Calculated properties

With optB88-vdW on rev-vdW-DF2 geometries, we obtain for an ordered monolayer of the alcohol C4H10O (R-OH → RO* + ½ H2, R = butyl) on bare Cu(100) (4.51 molecules per nm², 2 per cell) (remark: not checked against measurements; noisy by about 0.05 eV) a work function of the uncoated surface of 4.83 eV.

With HSE06 on r2SCAN geometries, we obtain for an O atom (neighbours Ga at 1.84 Å (which has 3 O), Ga at 1.84 Å (4 O), Ga at 1.92 Å (5 O); 3.07 Å from the defect) at an O vacancy (charge +1; the missing O was bonded to 2 Ga and 1 Zn; nearest metals Ga at 1.6 Å, Ga at 2.0 Å, Zn at 2.4 Å, Zn at 3.1 Å and Zn at 3.2 Å) in amorphous Ga-Zn oxide (Ga:Zn = 1:1) (remark: a learned potential made the glass; this form is never the stable one in HSE06) a net s spin on the atom (in its PAW sphere) of 0.006 electrons and a net p spin on the atom (in its PAW sphere) of 0.057 electrons.

Calculations on Ti replacing Al at a mixed edge–screw threading dislocation with an a+c Burgers vector in AlN (aluminum nitride) (P6₃mc) (1/3⟨11-23⟩(11̄00) slip system, dislocation line along [0001], lowest-energy core configuration found, 1 defect per 10.0 Å of dislocation length) with r2SCAN meta-GGA yield a distance from Ti to its nearest atom (in the bulk, charge +1) of 1.91 Å and a Löwdin charge of Ti (in the bulk, charge +1) of 1.33 e.

With r2SCAN+rVV10, we obtain for a free-standing (11-20) film of 10 cation layers cut from wurtzite (P63mc) GaN (with 3 H2O taken up on each face per 29 Å² cell) (remark: not checked against measurements) a mean cation Bader charge in cation layer 1 (counted from the surface, mean of both faces) of 1.81 e, a mean cation Bader charge in cation layer 2 (counted from the surface, mean of both faces) of 1.70 e, a mean cation Bader charge in cation layer 3 (counted from the surface, mean of both faces) of 1.63 e, a mean cation Bader charge in cation layer 4 (counted from the surface, mean of both faces) of 1.62 e and a mean cation Bader charge in cation layer 5 (counted from the surface, mean of both faces) of 1.62 e.

Calculations on a single Sb atom adsorbed on Rh(100) with RPBE (remark: not checked against measurements) yield an adsorption energy from the free atom (negative if bound) of -4.600 eV.

Calculations on Y replacing Hf neighboring Mg replacing Hf in monoclinic hafnia (P2₁/c) (in the q = -1 charge state) with r2SCAN meta-GGA (remark: such values missed their lab check, which had only other elements) yield an initial-state Hf 4f binding-energy shift from the perfect crystal (one atom 4.4 Å from the defect's centre) of -0.27 eV and an initial-state Hf 4f binding-energy shift from the perfect crystal (one atom 4.7 Å from the defect's centre) of -0.22 eV.

With r2SCAN meta-GGA, we obtain for Sb-site-doped GaSb (F-43m) with 5.5×10²⁰ P atoms per cm³ (3.12% of that sublattice) (neutral dopant in a periodic supercell, lattice parameters fixed at undoped r2SCAN+rVV10 values, -43m site symmetry) (remark: not checked against measurements) a mean nearest-neighbor distance of P of 2.436 Å, a displacement of P from the lattice site of 0.00 Å and a mean nearest-neighbor distance of the replaced atom in the undoped host of 2.643 Å.

Calculations on the reaction O-WF5* + H2S → O-WF4(SH)* + HF (co-reactant's ligand exchange; following O-H* + WF6 → O-WF5* + HF; the grafted W is bonded to one O of the surface) on hydroxylated α-cristobalite SiO₂(101) (single silanols, 4.9 OH/nm²) (simulation box cross-sectional area: 1.63 nm2) with RPBE//r2SCAN+rVV10 (remark: r2SCAN+rVV10 missed its lab check on barriers; a higher saddle may lie on the way) yield an activation barrier (from the adsorbed state) of 1.37 eV, a transition-state energy (relative to the separated reactants) of 1.39 eV, a reverse barrier (from the adsorbed products) of 0.64 eV and an overall barrier (largest rise from any state to a later one, desorption included) of 1.39 eV.

Calculations on vacant O site near the boundary between non-crystalline SiO₂ and non-crystalline InGaZnO₄ (within non-crystalline SiO₂, 1.5 Å from interface no. 2) with TASK (remark: one site in one model; one charge is only metastable; includes a wider rearrangement of the stack; an unsure charge correction; the same calculation in HSE06 missed its lab check) yield a transition level above valence band of amorphous InGaZnO4 (+2/+1) of 4.33 eV.

With ωB97M-V//r2SCAN+rVV10, we obtain for the reaction Mg(C5H5)2(g) → MgC5H5* + C5H5* (dissociative adsorption; MgC5H5 goes to the In atom and C5H5 to the P atom) at two top atoms that face each other across a trough (bare In and bare P) on clean InP(110) surface (slab model with a 1.47 nm² lateral cell) (remark: r2SCAN+rVV10 missed its lab check on barriers; a lower path may exist) an activation barrier (from an intermediate) of 1.73 eV, a transition-state energy (relative to the separated reactants) of 0.47 eV, a reverse barrier (from an intermediate) of 0.32 eV and an overall barrier (largest rise from any state to a later one) of 1.73 eV.

With rev-vdW-DF2 on r2SCAN+rVV10 geometries, we obtain for the reaction Al-N + H2 → Al-H + H-N of one molecule with one Al-N bond in amorphous Al3O3N (at one 1.89 Å bond picked as typical, with the attacked Al bonded to 1 O and 3 N, and the leaving N to 4 Al at angles of 82°, 88° and 114° to the bond) (remark: the same calculation in r2SCAN+rVV10 missed its lab check on reaction energies; a learned potential made the glass; other bonds change too; the search is unsure in glasses with a metal; the attacked bond doesn't fully break) a reaction energy (from the free gas and the empty glass, negative if favourable) of 1.64 eV.

With r2SCAN+rVV10, we obtain for the reaction Al-O + HBr → Al-Br + H-O of one molecule with one Al-O bond in glassy Al₂SiO₅ (representative scissile bond of 1.91 Å, attacked Al center 6-fold coordinated by O, departing O 3-fold by Al, angled 95° and 164° from that bond) (remark: this method missed its lab check on reaction energies; a learned potential made the glass; other bonds change too; the search is unsure in glasses with a metal; the molecule falls apart with no barrier) a reaction energy (from the free gas and the empty glass, negative if favourable) of 1.62 eV.

Calculations on the aqueous cleavage of the Si-O bond of Si-OH at a corner of the cube Si8O12, whose other corners bear H (a cluster model of SiO2) by water (helped by H3PO4) (3 further explicit waters, etchant at 1 mol/L, associative path) with PBE0-D3(BJ)/SMD//B3LYP-D4 (remark: this method missed its lab check; the change with temperature is unreliable) yield a log10 of the Eyring rate per bond in s⁻¹ (80 °C, 1 mol/L of etchant) of -0.8 and a log10 of the Eyring rate per bond in s⁻¹ (160 °C, 1 mol/L of etchant) of -0.4.

Calculations on H interstitial in 3:1:2 (In:Al:Zn) amorphous In-Al-Zn oxide (Fermi energy at E_C, chemical potential set by ½H₂) with HISS (remark: a learned potential made the glass; the activation energy is too high, to judge by measurements on In-Ga-Zn oxides) yield a standard deviation over samples of the lowest formation energy plus long-range migration barrier (charge +1) of 0.07 eV.

Calculations on vacancy-mediated Na diffusion in IrSi (iridium monosilicide) (Pnma) (replacing silicon, paired with a silicon vacancy, b the shortest and c the longest axis) with RPBE on r2SCAN geometries (remark: not checked against measurements; an upper bound; activation energies built on it missed their lab check) yield a migration barrier (along [010]) of 1.82 eV, a upper bound on the migration barrier (within the (001) plane) of 2.17 eV, a upper bound on the migration barrier (in all three dimensions) of 2.41 eV and a top of the highest hop in which the guest moves (above the lowest guest-vacancy pair) of 0.64 eV.

Calculations on F replacing O neighboring F replacing O in rutile (titanium dioxide) (charge 0, spin 1, about C2 symmetry, nucleus: Ti with 6 O at 1.87 to 2.03 Å, 2.87 Å from the atom with the most spin, mean of 2 alike) with HSE06 hybrid DFT (remark: not checked against measurements) yield a quadrupole coupling eQVzz/h of ⁴⁷Ti of 21.5 MHz and a field-gradient asymmetry η of 0.23.

Calculations on a single Bi atom adsorbed on Zn(0001) with transition-state theory on PBEsol with r2SCAN+rVV10's prefactor (remark: the same calculation in r2SCAN+rVV10 missed its lab check on barriers) yield a rate per path of hopping in the easiest direction (25 °C) of 2.9e+10 s⁻¹ and a rate per path of hopping in the easiest direction (100 °C) of 6.4e+10 s⁻¹.

With transition-state theory with Eckart tunneling on ωB97M-V//ωB97X-D3(BJ), we obtain for the homogeneous gas-phase protolytic reaction between RhCl(CO)₂ and CH₃CH₂OH producing Rh(CH₃CH₂O)(CO)₂ and HCl (remark: this method missed its lab check on rates) a log10 of the rate constant in cm³ molecule⁻¹ s⁻¹ (100 °C, high-pressure limit) of -20.1, a log10 of the rate constant in cm³ molecule⁻¹ s⁻¹ (200 °C, high-pressure limit) of -19.1, a log10 of the rate constant in cm³ molecule⁻¹ s⁻¹ (300 °C, high-pressure limit) of -18.4 and a log10 of the rate constant in cm³ molecule⁻¹ s⁻¹ (400 °C, high-pressure limit) of -17.9.

With harmonic transition-state theory on optB88-vdW//rev-vdW-DF2, we obtain for CH₂OH(ads) → CH₂(ads) + OH(ads) on ZrSi₂(021) (Si termination, axis order c < a < b) (remark: the same calculation in rev-vdW-DF2 missed its lab check on barriers) a log10 of the forward rate constant in s⁻¹ (200 °C) of 3.8, a log10 of the forward rate constant in s⁻¹ (300 °C) of 5.5, a log10 of the forward rate constant in s⁻¹ (400 °C) of 6.7 and a log10 of the backward rate constant in s⁻¹ (300 °C, per site at unit coverages) of -6.6.

Calculations on layered hexagonal (held flat) ZnS with Cd on 50% of the cation sites (stress-free, one quasi-random Zn24Cd24S48 cell) with HSE06 on r2SCAN+rVV10 geometries (remark: not checked against measurements) yield a highest filled level relative to the wurtzite phase's (aligned at the anions) of -0.09 eV and a lowest empty level relative to the wurtzite phase's (aligned at the anions) of -0.36 eV.

With HSE06 hybrid DFT, we obtain for Zn replacing Ga neighboring Ca replacing Ga in monoclinic gallium(III) oxide (lowest-energy configuration for each charge state) (remark: the pair may not be bound; its two charges lie on unlike sites or axes; not checked against measurements) a transition level above valence band (-1/-2) of 1.55 eV, a pressure coefficient of the transition level's height above the valence band (-1/-2) of 3 meV/GPa and a pressure coefficient of the transition level's depth below the conduction band (-1/-2) of 43 meV/GPa.

With DD-RSH-CAM, we obtain for W replacing Ga in ordered Ga₀.₈₇₅Al₀.₁₂₅As (F4̄3m) (atomically ordered alloy, substitution at the 4a Wyckoff site, 4 neighbouring As atoms, average site–As distance 2.46 Å) a highest stable charge of 1 e and a lowest stable charge of -1 e.

With GGA-PBEsol, we obtain for the band of the bend of SiH bonded to three Si (2 modes per cell) at the reacting site after the step O-H* + O-HfCl3* → (O)2HfCl2* + HCl (earlier: HfCl4 binds at O-H and loses Cl as HCl) on Si(100)-(2×1), with one OH and one H on each dimer, and every OH on the same side of the row (1.2 nm² cell) (remark: not checked against measurements; the product may have lower forms) an infrared intensity (per cell, field normal to the surface) of 0.6 km/mol.

Calculations on a surface Ta atom (bonded to H and 5 N; 0.7 Å below the adsorbate-free surface's top heavy atom; one of 2 alike) beside intact adsorbed B2H6 on clean cubic TaN(100) in a distorted geometry (coverage 0.65 × 10¹⁴ cm⁻²) with r2SCAN ΔSCF on r2SCAN+rVV10 geometries (remark: its lab check passed, but had no case like this; the thin slab distorts; the surface is metastable, as it has a lower form; the slab is probably too thin, so it may be 0.4 eV off; its calibration, in a metal, may not carry over; at best metastable, as a reacted form is lower) yield a core-level Ta 4f7/2 binding energy (from the Fermi level, calibrated to one measured line) of 23.85 eV.

With r2SCAN with HSE06 band edges, we obtain for Cu replacing Zn in ordered Mg₀.₁₂₅Zn₀.₈₇₅Se (F4̄3m) (chemically ordered alloy, 4b position with a first shell of 4 Se at a mean radius of 2.47 Å, growth most favourable to this defect, μ − μ_element = -0.37 eV for Cu and -1.67 eV for Zn) (remark: not checked against measurements) a formation energy with Fermi level at valence band top (charge -1) of 1.54 eV and a formation energy with Fermi level in mid gap of 0.29 eV.

With r2SCAN+rVV10//rev-vdW-DF2, we obtain for Al(N(CH3)2)2(Me-amd) adsorbed on Al/Co-terminated CoAl(110) (Me-amd: N,N'-dimethylacetamidinate) (remark: the same calculation in rev-vdW-DF2 missed its lab check on binding energies; the slab's lower magnetic state isn't used) a harmonic free energy of adsorption at 10 Pa (400 °C) of 0.04 eV.

Calculations on Si replacing Al neighboring Hf replacing Al in α-aluminum oxide (R3̄c) (charge -1, spin 1/2, about C3 symmetry, nucleus: Al with 6 O at 1.84 to 1.99 Å, 3.23 Å from the atom with the most spin, mean of 3 alike) with r2SCAN on HSE06 geometries (remark: this charge is never the stable one) yield a quadrupole coupling eQVzz/h of ²⁷Al of -3.27 MHz and a net spin on the atom (in its Voronoi cell) of -0.001 electrons.

Calculations on Y diffusion along the coincidence interface of Rh(111) with Al-terminated α-Al2O3(0001) (matched at 3:1 surface cells, rotated by 30°, Al2O3 strained by -2.2% and -2.2%) with r2SCAN meta-GGA (remark: this method missed its lab check; an idealized interface; the cell's two interfaces act on each other across the thin layer) yield an activation energy including any defect formation (along [-101]) of 2.27 eV, an activation energy including any defect formation (along [1-21]) of 2.27 eV, an activation energy in the easiest direction minus the bulk's of -0.86 eV and an activation energy in the easiest direction minus the bulk's, plus the segregation energy of -2.95 eV.

Calculations on Bi replacing B in c-boron arsenide (μ_tot(q = +2) = 0 μB, μ_tot(q = +1) = 1 μB) with DD-r2SCAN yield a mass-weighted displacement ΔQ between the charge states (+2/+1) of 0.80 amu^½ Å and a largest displacement of an atom between the charge states (+2/+1) of 0.04 Å.

With r2SCAN+rVV10, we obtain for an O atom (in C11H10Co2O5; bonded to C, and to 2 W of the surface) of the adsorbed product of the step CCTBA → CO* + C11H10Co2O5* (CCTBA dissociates at its Co-C bond) on uncovered (110) face of tungsten (coverage 0.88 × 10¹⁴ cm⁻²) (remark: the product may have lower forms) a bond length O-C of 1.36 Å, a shortest bond length O-W (to the surface) of 2.14 Å, a longest bond length O-W (to the surface) of 2.27 Å and a height above the adsorbate-free surface's top heavy atom of 1.8 Å.

With a mean-field microkinetic model on r2SCAN+rVV10//rev-vdW-DF2 (worse than guessing on published processes), we obtain for thermal ALD of CuAl on Al/Cu-terminated η2-CuAl(001) (axes b < c < a) from Cu(P(CH3)3)(acac), then Al(C2H5)3 (doses: 10 Pa for 2 s then 100 Pa for 10 s, with 5 s purges, acac: acetylacetonate) (remark: this model missed its lab check; growth from the precursor alone may be false; the model has no sink for the precursor's carbon, so any that stays limits growth; saturation is unsure, as dense layers rebuild the surface; no growth of CuAl, with solid Al2O3 favoured; that may be false, as this functional puts deposition too far uphill; the co-reactant alone keeps depositing its own metal) a net Al growth per cycle (200 °C) of 0.00 atoms/nm², a net Cu growth per cycle (200 °C) of 0.00 atoms/nm², a net Al growth per cycle (300 °C) of 0.00 atoms/nm², a net Cu growth per cycle (300 °C) of 0.00 atoms/nm², a net Al growth per cycle (400 °C) of 0.00 atoms/nm² and a net Cu growth per cycle (400 °C) of 0.010 atoms/nm².

Calculations on an In atom (with a share of the trapped electrons; neighbours O at 2.19, 2.23, 2.25 and 2.26 Å; nearest metal Ga at 2.61 Å; 1.61 Å from the defect) at an O vacancy (charge 0; the missing O was bonded to 1 In and 2 Ga; nearest metals In at 1.6 Å, Ga at 1.7 Å, Ga at 2.2 Å, Zn at 3.4 Å and Zn at 3.5 Å) in a-InGaZnO (In:Ga:Zn = 2:1:1) with r2SCAN meta-GGA (remark: such values missed their lab check, which had only other elements; a learned potential made the glass) yield a quadrupole coupling C_Q of ¹¹⁵In of 242 MHz and a field-gradient asymmetry η of 0.72.